Computed values

Crystal	Symmetry	Case	Theory	Remark	Result
alpha-quartz SiO2	P3221	N on O's site next to S on O's site, charge +1, atom: S with 1 N at 1.74 Å and 2 Si at 2.19 to 2.29 Å, part of the defect	r²SCAN ΔSCF	such values missed their lab check, which had only other elements	S 2p core-level binding energy shift relative to substitutional S on the O site in charge state 0 3.62 eV; initial-state contribution to the S 2p core-level shift relative to substitutional S on the O site in charge state 0 3.84 eV; final-state contribution to the S 2p core-level shift relative to S on the O site in charge state 0 -0.22 eV
undercoordinated C atom substituting for Si in the topmost layer and bonded only to three C near the boundary between SiO2 and the polar faces of 4H-SiC (model 4)	-	0.9 Å into the 4H-SiC from interface 1, the Si face, (0001), of 4H-SiC against SiO2, total charge 0, reaction: C-H + H2O → C-OH + H2	HSE06 + transition-state theory with a kT/h prefactor	one path at one site in one model; the products have a lower arrangement; not checked against measurements	base-10 logarithm of the reverse rate constant (s⁻¹) including zero-point energy at 125 °C -10.7; base-10 logarithm of the reverse rate constant (s⁻¹) including zero-point energy at 400 °C -0.8
GaAs (F-43m) with S replacing 1.56% of the As atoms (3.4×10²⁰ cm⁻³)	-	neutral dopants arranged periodically, fixed undoped r2SCAN cell, without spin-orbit interaction	TASK on r²SCAN geometries	not checked against measurements	energy shift on doping of the lowest component of the split conduction band minimum -0.112 eV; unfolding weight of the lowest-energy CBM sublevel 85 %; conduction band edge shift ΔE_c on doping (second-lowest split level) 0.210 eV; spectral weight of the second-lowest level formed by splitting of the conduction band edge E_c 13 %
gaseous Si(OMe)3(OiPr)	-	name: isopropoxytrimethoxysilane	r²SCAN-D4//ωB97X-D3(BJ)	not checked against measurements	IP_vert 9.19 eV; first adiabatic ionization energy 8.87 eV
bare amorphous InGaZnO4	-	S atom (bonded to H and C, and to Ga of the surface) of intact adsorbed EtSH, coverage 0.86 per nm²	HSE06 ΔSCF on r²SCAN+rVV10 geometries	not checked against measurements; one small patch, and a learned potential made the glass; at best metastable, as a reacted form is lower	S 2p3/2 binding energy minus that of S attached to H and C in gaseous CH3CH2SH 0.39 eV
a free-standing (100) film of 6 cation layers cut from antipolar orthorhombic (Pbca) ZrO2	-	indexed on a 10.1 × 5.3 × 5.1 Å cell, with 1 × (3 O replaced by 2 N) on each face per 27 Å² cell	HSE06 on r²SCAN+rVV10 geometries	not checked against measurements; the k-mesh can miss a band edge	energy from the valence band maximum to the vacuum level (average of both surfaces) 5.75 eV; E_vac − E_CBM averaged over both faces 2.31 eV; theoretical E_g (counting any surface states) 3.43 eV
the gas-phase dissociative ionization e⁻ + CF3NO → CF3N⁺ (rearranged) + O + 2 e⁻	-	parent molecule: trifluoronitrosomethane	ωB97M-V//ωB97X-D3(BJ)	-	thermochemical threshold at 0 K 16.12 eV
bare C54-TiSi2(001)	-	Xe atom (bonded to Ti of the surface) of reacted XeF2 (split into Xe (on Ti) and 2 × F (on Ti)), coverage 0.64 per nm²	r²SCAN+rVV10	the thin slab distorts; the surface is metastable, as it has a lower form; other products may be lower	d(Xe–Ti_surf) 3.09 Å; height relative to the topmost heavy atom of the surface before adsorption 3.0 Å
baddeleyite-type hafnium dioxide	-	ruthenium atom occupying a hafnium lattice site (RuHf), charge -1, spin 1/2, about C1 symmetry, nucleus: O with 3 Hf at 2.08 to 2.13 Å, 2.66 Å from the atom with the most spin	HSE06	-	p-orbital spin population in the atom's PAW sphere 0.032 electrons
WOCl4 adsorbed on bare α-Al2O3(0001)	-	coverage 0.73 per nm², reacted: split into WOCl2 (on Al and O) and 2 × Cl (on Al), 2 W-Cl bonds opened	ωB97M-V//r²SCAN+rVV10	not checked against measurements; other products may be lower	reactive adsorption energy relative to the gas-phase molecule (negative = exothermic) -3.27 eV
the reaction Al(CH3CH(CH2)CH3)2(CH3CH(CH3)O)* → Al(CH3CH(CH2)CH3)(CH3CH(CH3)O)* + CH3CH(CH2)CH3* on Al-terminated Al3Ti(110)	-	-	r²SCAN+rVV10//rev-vdW-DF2	this method puts whole depositions too far uphill	ΔE_r (each adsorbed species calculated separately) -0.23 eV
Co (0001), bare	-	reaction Ru(EtCp)2 → Ru(EtCp)* + EtCp* (Ru(EtCp)2 = bis(ethylcyclopentadienyl)ruthenium) at a full inhibitor layer of aniline (bound by aniline → C6H6N* + ½ H2; 2.0 per nm²), cell footprint 1.47 nm², gas pressure set to 10 Pa	transition-state theory on optB88-vdW//r²SCAN+rVV10	not checked against measurements; from a constrained structure, not a true saddle; the inhibitors move aside, over an unknown barrier; with estimated vibrations	log10[k(250 °C)/s⁻¹] for the adsorbed precursor state reacting -4.1
intermediate in the homogeneous gas-phase conversion of IrF6 and HCl into IrClF5 and HF via protolysis	-	quartet, whose only reacting bonds are the old Ir-F and the new H-F	PBE0-D3(BJ)//ωB97X-D3(BJ)	not checked against measurements; strong spin-orbit coupling is left out	enthalpy change from the free reactants at 298 K 57.7 kJ mol⁻¹
gaseous SiBr2	-	-	ωB97M-V//PBE0-D3(BJ)	-	ground-state spin multiplicity 1
metallic rhodium	Fm-3m	unsupported (111) film with a thickness of 1.76 nm, made, 8 layers of atoms, upper face decorated with ordered fluorine adatoms (8 nm⁻²), J ∥ [10-1], T = 300 K	PBEsol on rescaled r²SCAN geometries	not checked against measurements	ballistic conductance per unit width 36.3 G₀/nm; area-specific ballistic conductance G_bal/A 1.61 ×10¹⁵ S/m²; specific ballistic conductance (G/A) divided by its bulk value 0.693; ratio of electrical conductivity to that of the bulk for a common constant relaxation time 0.481
amorphous Si3N4 surface with 4.3 NH2 nm⁻² and 4.3 NH nm⁻²	-	reaction [C6H3N3]H* + RuO4 → [C6H3N3]ORuO2(OH)* at a full inhibitor layer of benzotriazole (bound by benzotriazole + NH2* → C6H4N3* + NH3; 3.4 per nm²), less one molecule per cell,, cell footprint 1.16 nm², gas pressure set to 10 Pa	transition-state theory on rev-vdW-DF2//r²SCAN+rVV10	not checked against measurements; its edge-sharing tetrahedra may be unusually reactive; one patch of a glass that a learned potential made; the slab has a lower form; with estimated vibrations	E_a(from adsorbed state, 250 °C) in the Arrhenius rate law 0.92 eV; log10[k(250 °C)/s⁻¹] for the adsorbed precursor state reacting 3.1; log10 of the reverse rate constant in s⁻¹ at 250 °C -2.9; lg of the reactive collision probability at the surface at 250 °C -8.0